{"compound": "double perovskite Ba2CdWO6", "method": "HSE06", "computed energy band gap [eV]": 4.6}
{"compound": "manganese scandium antimonide MnScSb2", "space_group": "P-3m1", "method": "HSE06", "computed energy band gap [eV]": 0.0}
{"compound": "CsRbNiH4", "space_group": "I-4m2", "method": "LDA", "computed energy band gap [eV]": 1.1}
{"compound": "sodium lithium gold bromide NaLi3Au4Br8", "space_group": "R-3m", "system": "biaxial ε∥ = +1.2%, (0001) plane", "method": "r2SCANh", "computed energy band gap [eV]": 3.9}
{"compound": "HgCd3S3Te", "space_group": "R3m", "method": "B3PW91", "computed energy band gap [eV]": 0.6}
{"compound": "palladium nickel indium antimonide PdNi2InSb", "space_group": "P3m1", "system": "biaxial ε∥ = +2%, (0001) plane", "method": "HISS+SOC", "computed energy band gap [eV]": 0.0}
{"compound": "lead mercury sulfide PbHgS2", "space_group": "P4/mmm", "system": "lattice fixed to that of PbCdS2", "method": "M06-SX", "computed energy band gap [eV]": 0.0}
{"compound": "palladium gold fluoride PdAu2F5", "space_group": "C2/m", "method": "HSE06", "computed energy band gap [eV]": 0.0}